{"compound": "Be₂I₃Br", "space_group": "#4", "method": "r²SCAN+rVV10", "calculated band gap [eV]": 4.68}
{"compound": "Cs3LiSn4", "space_group": "P-4m2", "method": "r²SCAN", "energy of formation [eV/atom]": -0.36}
{"compound": "Mn₃Ni₂PdAs₃", "space_group": "#44", "method": "r²SCAN", "largest atomic moment [μB]": 3.88, "magnetisation [T]": 1.01, "size of the spin polarisation at Fermi level [%]": 61, "lead of parallel spins over the best other order [meV per magnetic atom]": 148}
{"compound": "Rb₃Mo₂Cl₉", "space_group": "#160", "method": "r²SCAN", "net moment [μB/atom]": 0.43}